Calculated properties

[r2SCAN+rVV10] t-Hf0.5Zr0.5O2 (space group P42/nmc) with uncompensated vacancies on 6.25% of the O sublattice, zero pressure, one Hf16Zr16O60 SQS: cell volume per cation = 32.99 Å^3
[r2SCAN+rVV10] zinc blende AlN with Ca on 12.5% of the cation sites and Si on 12.5% of the cation sites, stress-free, one quasi-random Al36Ca6Si6N48 cell: cell volume per cation = 21.89 Å^3
[r2SCAN+rVV10] Pca2_1 HfO2:Mo with 6.25% Mo and 3.12% charge-compensating vacancies, both on the cation sublattice, 0 GPa, one Hf29Mo2O64 quasirandom supercell, lowest of the unconstrained ferroelectric switching paths found, 32 formula units (remark: the saddle is unconfirmed): volume per cation at the transition state = 33.22 Å^3, calculated electronic band gap (at the transition state) = 2.46 eV
[r2SCAN+rVV10] Hf0.5Zr0.5O2:(Gd,Ta) in the polar Pca2₁ phase, on 12.5% and 12.5% of cation sites respectively, 0 GPa, one Hf12Zr12Gd4Ta4O64 quasirandom supercell, lowest of the unconstrained ferroelectric switching paths found, 32 formula units (remark: the saddle is unconfirmed; 4f levels left out): volume per cation at the transition state = 34.47 Å^3, calculated electronic band gap (at the transition state) = 4.34 eV
[r2SCAN+rVV10] P42/nmc tetragonal Hf0.5Zr0.5O2, Sc on 6.25% of cation sites, compensating O vacancies on 1.56% of O sites, in-plane cell vectors of the polar phase's (111) plane scaled by +1% biaxial strain, own orientation of lowest energy, one special quasi-random Hf15Zr15Sc2O63 cell: cell volume per cation = 33.48 Å^3, half the trace of the in-plane stress tensor (tensile positive) = 1.3 GPa
[r2SCAN+rVV10] Pca2_1 ZrO2:Al with 6.25% Al on the cation sublattice and 1.56% compensating plus 1.56% uncompensated V_O on the O sublattice, stress-free cell, one SQS of composition Zr30Al2O62, uniform +P to -P reversal, polar ↔ spacer layers: volume per cation at the transition state = 33.66 Å^3, calculated electronic band gap (at the transition state) = 1.31 eV
[r2SCAN+rVV10] layered hexagonal (held flat) Al0.75Sc0.25N with P on 8.33% of the anion sites, zero pressure, one Al36Sc12P4N44 SQS: cell volume per cation = 22.62 Å^3, axial ratio c/a = 1.282
[r2SCAN+rVV10] wurtzite GaN co-doped with Zn (4.17% of cation sites) and Zr (4.17% of cation sites), 0 GPa, one Ga44Zn2Zr2N48 quasirandom supercell, lowest of the unconstrained ferroelectric switching paths found, 48 formula units: volume per cation at the transition state = 23.57 Å^3, c/a ratio at the transition state = 1.642, calculated electronic band gap (at the transition state) = 2.06 eV
[r2SCAN+rVV10] P42/nmc tetragonal Hf0.5Zr0.5O2, Ga on 6.25% of cation sites, compensating O vacancies on 1.56% of O sites, in-plane cell vectors of the polar phase's (111) plane scaled by 0% biaxial strain, own orientation of lowest energy, one special quasi-random Hf15Zr15Ga2O63 cell (remark: the tetragonal cell is distorted, and is tetragonal only on average): cell volume per cation = 33.25 Å^3, half the trace of the in-plane stress tensor (tensile positive) = 0.8 GPa
[r2SCAN+rVV10] La:HfO2 in the antipolar Pbca phase, 6.25 cation% La, with compensating V_O on 1.56% of O sites, zero pressure, one Hf30La2O63 SQS: cell volume per cation = 33.56 Å^3
[r2SCAN+rVV10] planar-constrained hexagonal h-Al0.67Sc0.33N with 8.33% of the cations replaced by Y, wz (0001) in-plane lattice, ε∥ = 0%, 1 SQS, Al28Sc16Y4N48: cell volume per cation = 21.90 Å^3, axial ratio c/a = 1.374, half the trace of the in-plane stress tensor (tensile positive) = -22.3 GPa
[r2SCAN+rVV10] Pca2₁ Hf0.5Zr0.5O2 with 6.25% Gd on cation sites, compensated by vacancies on 1.56% of O sites, film orientation (111), biaxial strain +1%, one Hf15Zr15Gd2O63 SQS, switching path: uniform, polar ↔ spacer layer swap (remark: 4f levels left out): volume per cation at the transition state = 34.12 Å^3, calculated electronic band gap (at the transition state) = 4.06 eV
[r2SCAN+rVV10] Zn:ZrO2 in the antipolar Pbca phase, 6.25 cation% Zn, with compensating V_O on 3.12% of O sites, zero pressure, one Zr30Zn2O62 SQS: cell volume per cation = 33.59 Å^3
[r2SCAN+rVV10] rs-AlN with 16.7 cation% Ca and 16.7 cation% Zr, zero pressure, one Al32Ca8Zr8N48 SQS: cell volume per cation = 20.59 Å^3
[r2SCAN+rVV10] Nb,N-codoped polar orthorhombic Hf0.5Zr0.5O2 (Pca2₁) with Nb on 12.5% of cation sites and N on 6.25% of anion sites, zero pressure, one Hf14Zr14Nb4O60N4 SQS: cell volume per cation = 33.25 Å^3, d_polar, anion average, referenced to fluorite sites = 0.286 angstrom
[r2SCAN+rVV10] planar-constrained hexagonal h-Al0.67Sc0.33N with 16.7% of the cations replaced by La, wz (0001) in-plane lattice, ε∥ = +1%, 1 SQS, Al24Sc16La8N48: cell volume per cation = 24.59 Å^3, axial ratio c/a = 1.382, half the trace of the in-plane stress tensor (tensile positive) = -10.3 GPa
[r2SCAN+rVV10] Dy-substituted GaN in the zinc blende structure, with a Dy cation site fraction of 8.33%, zero pressure, one Ga44Dy4N48 SQS: cell volume per cation = 23.57 Å^3
[r2SCAN+rVV10] wurtzite AlN co-doped with Zn (16.7% of cation sites) and Zr (16.7% of cation sites), (0001) thin film under +2% biaxial strain, one quasirandom Al32Zn8Zr8N48 supercell: cell volume per cation = 23.18 Å^3, axial ratio c/a = 1.511, internal parameter u averaged over the cell = 0.3965, half the trace of the in-plane stress tensor (tensile positive) = 6.4 GPa
[r2SCAN+rVV10] tetragonal (P42/nmc) HfO2 with Si on 6.25% of the cation sites, clamped to the polar phase's (001) plane at +1% biaxial strain, in its own lowest orientation, one quasi-random Hf30Si2O64 cell (remark: the tetragonal cell is distorted, and is tetragonal only on average): cell volume per cation = 33.48 Å^3, half the trace of the in-plane stress tensor (tensile positive) = 2.6 GPa
[r2SCAN+rVV10] wurtzite AlN doped with 83.3% Ga on the cation sites, 0 GPa, one Ga40Al8N48 quasirandom supercell, lowest of the unconstrained ferroelectric switching paths found, 48 formula units: volume per cation at the transition state = 22.84 Å^3, c/a ratio at the transition state = 1.643, calculated electronic band gap (at the transition state) = 2.54 eV
[r2SCAN+rVV10] wurtzite AlN co-doped with Zn (16.7% of cation sites) and Ti (16.7% of cation sites), 0 GPa, one Al32Zn8Ti8N48 quasirandom supercell, lowest of the unconstrained ferroelectric switching paths found, 48 formula units: volume per cation at the transition state = 22.13 Å^3, c/a ratio at the transition state = 1.586, calculated electronic band gap (at the transition state) = 1.08 eV
[r2SCAN+rVV10] t-phase (P42/nmc) ZrO2 with Y and Ge dopants on 12.5% and 6.25% of the cation sites and compensating vacancies on 3.12% of the O sublattice, zero pressure, one Zr26Y4Ge2O62 SQS: cell volume per cation = 33.75 Å^3
[r2SCAN+rVV10] Pca2_1 Hf0.5Zr0.5O2:Sc with 6.25% Sc on the cation sublattice and 1.56% compensating plus 3.12% uncompensated V_O on the O sublattice, zero pressure, one Hf15Zr15Sc2O61 SQS: cell volume per cation = 33.38 Å^3, d_polar, anion average, referenced to fluorite sites = 0.277 angstrom
[r2SCAN+rVV10] polar orthorhombic (Pca21) Hf0.5Zr0.5O2 with Te on 12.5% of the cation sites, stress-free, one quasi-random Hf14Zr14Te4O64 cell, uniform polarization reversal with the polar and spacer layers swapping roles (remark: another path to the same state is lower): volume per cation at the transition state = 37.04 Å^3, calculated electronic band gap (at the transition state) = 3.34 eV
[r2SCAN+rVV10] tetragonal (P42/nmc) ZrO2 co-doped with 3.12 at.% Ba and 6.25 at.% Nb (cation basis), zero pressure, one Zr29Nb2BaO64 SQS (remark: the tetragonal cell is distorted, and is tetragonal only on average): cell volume per cation = 34.14 Å^3
[r2SCAN+rVV10] Pca2₁ HfO2 with 12.5% In on cation sites, compensated by vacancies on 3.12% of O sites, zero pressure, one Hf28In4O62 SQS: cell volume per cation = 33.43 Å^3, d_polar, anion average, referenced to fluorite sites = 0.246 angstrom
[r2SCAN+rVV10] polar orthorhombic (Pca21) ZrO2 with Sr on 6.25% of the cation sites and compensating vacancies on 3.12% of the O sites, stress-free, one quasi-random Zr30Sr2O62 cell, uniform polarization reversal with oxygen crossing the cation planes, through Pbcm: volume per cation at the transition state = 33.81 Å^3, calculated electronic band gap (at the transition state) = 3.80 eV
[r2SCAN+rVV10] P42/nmc tetragonal ZrO2, Y on 6.25% of cation sites, compensating O vacancies on 1.56% of O sites, in-plane cell vectors of the polar phase's (111) plane scaled by +1% biaxial strain, own orientation of lowest energy, one special quasi-random Zr30Y2O63 cell: cell volume per cation = 34.13 Å^3, half the trace of the in-plane stress tensor (tensile positive) = 2.6 GPa
[r2SCAN+rVV10] wurtzite GaN doped with 33.3% In on the cation sites, uniform switching path through layered-hexagonal, (0001) film, ε_biax = -1%, one quasirandom Ga32In16N48 cell: volume per cation at the transition state = 25.05 Å^3, c/a ratio at the transition state = 1.666, calculated electronic band gap (at the transition state) = 1.65 eV
[r2SCAN+rVV10] rock salt GaN with Sc on 37.5% of the cation sites, stress-free, one quasi-random Ga30Sc18N48 cell: cell volume per cation = 20.26 Å^3
[r2SCAN+rVV10] wurtzite GaN doped with 8.33% Sc on the cation sites, uniform switching path through layered-hexagonal, (0001) film, ε_biax = -3%, one quasirandom Ga44Sc4N48 cell: volume per cation at the transition state = 24.34 Å^3, c/a ratio at the transition state = 1.870, calculated electronic band gap (at the transition state) = 2.15 eV
[r2SCAN+rVV10] Ta,N-codoped polar orthorhombic ZrO2 (Pca2₁) with Ta on 12.5% of cation sites and N on 6.25% of anion sites, 0 GPa, one Zr28Ta4O60N4 quasirandom supercell, lowest of the unconstrained ferroelectric switching paths found, 32 formula units: volume per cation at the transition state = 33.75 Å^3, calculated electronic band gap (at the transition state) = 3.82 eV